crystal  space group  system  functional  remark  result
BeCs4P2  R-3m, no. 166  (11-20)-oriented surface, 6.0 Å thick film  hybrid DFT (HSE06)  -  mean nearest-neighbour (NN) spacing 2.763 Å; slab thickness d between the centres of the outermost atoms 4.118 Å; minimum atomic pair distance r_min 1.989 Å
SnMgNa2Se4  I-4, no. 82  (100)-oriented surface, 6.9 Å thick film  DFT (PBEsol)  -  conduction band minimum below the vacuum level 3.93 eV
AgScP2O7  C2, no. 5  point defect Vac_P^×, 33-atom host supercell  Hartree-Fock  doubtful  calculated largest eigenvalue gap in the neighborhood of the Fermi level 10.57 eV
InClBr2  P1, no. 1  point defect Se_Cl (site 2 of 2), site fraction 1/8  DFT (LDA)  -  net spin magnetisation per cell 1 μ_B; largest on-site spin moment 0.889 μ_B
Sn2CaS3  I4/mmm, no. 139  point defect Bi_Sn, site fraction 1/10  DFT (r2SCAN)  -  a-axis length 4.098 Å; unit-cell edge length c 17.39 Å; average distance from the dopant site to its 6 nearest neighbors 2.875 Å; relative change in mean atomic volume 0.430 %
4H-zinc sulphide  -  point defect C_S (site 1 of 2), site fraction 1/16  PET-OMat-S (machine-learned potential)  -  substitutional energy 5.80 eV
Bi4Au3La3  I-43d, no. 220  -  DFT (PBEsol)  -  calculated largest eigenvalue gap in the neighborhood of the Fermi level 0.448 eV; calculated highest occupied to lowest unoccupied eigenvalue gap 0.448 eV
W2C (tungsten semicarbide)  P-31m, no. 162  point defect Na_W, site fraction 1/18  DFT (PBEsol)  -  DOS near EF (about ±0.4 eV) 0.462 states/eV per atom